RaNbO3 (Pm-3m, no. 221); r2SCAN meta-GGA; E_form -3.01 eV atom⁻¹
ZnSe (Amm2, no. 38); r2SCAN+rVV10; E_form -0.78 eV atom⁻¹; vs experiment: ZnSe (F-43m): formation enthalpy -163 kJ/mol, or -0.846 eV/atom
Be3I4Br2 (Pna2_1, no. 33); HSE06+D3; E_form -0.76 eV atom⁻¹
PtTe3 (R-3m, no. 166); r2SCAN+rVV10; E_form -0.19 eV atom⁻¹
SrHf2N3 (P-3m1, no. 164); r2SCAN meta-GGA; E_form -1.72 eV atom⁻¹
Co4GeB (Pnma, no. 62); r2SCAN meta-GGA; E_form -0.05 eV atom⁻¹
LiZr3TaN6 (C2, no. 5); DFT (PBEsol); E_form -1.49 eV atom⁻¹
Mg4VO5 (C2/m, no. 12); r2SCAN+U; E_form -2.86 eV atom⁻¹
Zr5Al2SiN (C2/m, no. 12); DFT (PBEsol); E_form -0.91 eV atom⁻¹
CaTeO4 (Pbcn, no. 60); r2SCAN meta-GGA; E_form -1.96 eV atom⁻¹
Cu2MgO4 (I4_1/a, no. 88); r2SCAN+U; E_form -1.37 eV atom⁻¹
Ti8N7 (P-3m1, no. 164); r2SCAN meta-GGA; E_form -1.86 eV atom⁻¹
Ba2SrFeMo2O9 (P4mm, no. 99); r2SCAN meta-GGA; E_form -2.58 eV atom⁻¹
Ni8Cu (I4/mmm, no. 139); r2SCAN meta-GGA; E_form 0.03 eV atom⁻¹
AgZn2AlSe4 (I-42m, no. 121); HSE06 hybrid DFT; E_form -0.81 eV atom⁻¹
Nb4CN2 (Cmmm, no. 65); r2SCAN meta-GGA; E_form -0.98 eV atom⁻¹
MgSi2C2 (P6_3/mmc, no. 194); HSE06 hybrid DFT; E_form -0.12 eV atom⁻¹
WMn3B4 (P2_1/m, no. 11); r2SCAN meta-GGA; E_form -0.43 eV atom⁻¹
HfTi4W3 (R-3m); r2SCAN meta-GGA; E_form 0.04 eV atom⁻¹
NiRhO3 (R-3, no. 148); r2SCAN meta-GGA; E_form -1.01 eV atom⁻¹
CuAgAsP3 (P2_1/c, no. 14); r2SCAN+rVV10; E_form -0.07 eV atom⁻¹
Ti3Fe5ZnSn3 (P3m1, no. 156); r2SCAN+rVV10; E_form -0.12 eV atom⁻¹
perovskite RbCuF3 (I4/mcm, no. 140); r2SCAN meta-GGA; E_form -2.38 eV atom⁻¹
Zn2NCl (Pna2_1, no. 33); r2SCAN meta-GGA; E_form -0.65 eV atom⁻¹